Simulation summary

When a surface Si atom (bonded to 3 Si, and to B of the adsorbate; 0.2 Å below the adsorbate-free surface's top heavy atom) beside intact adsorbed BCl3 on Si(100)-p(2×2) (clean, buckled dimers) (0.85 nm⁻² coverage) is calculated with r2SCAN+rVV10 (remark: at best metastable, as a reacted form is lower), the shortest bond length Si-Si is 2.34 Å, the longest bond length Si-Si is 2.39 Å and the bond length Si-B (to the adsorbate) is 2.04 Å. When a surface Si atom (bonded to 2 Si and 4 Ti, and to Si of the adsorbate; 0.2 Å below the adsorbate-free surface's top heavy atom) beside intact adsorbed trisilylamine on bare, unpassivated (001) surface of the C54 polymorph of TiSi2 (0.64 nm⁻² coverage) is calculated with r2SCAN+rVV10 (remark: the thin slab distorts; the surface is metastable, as it has a lower form; at best metastable, as a reacted form is lower; a bond of the surface opens), the shortest bond length Si-Si is 2.35 Å, the longest bond length Si-Si is 2.61 Å, the shortest bond length Si-Ti is 2.50 Å, the longest bond length Si-Ti is 2.74 Å and the bond length Si-Si (to the adsorbate) is 2.46 Å.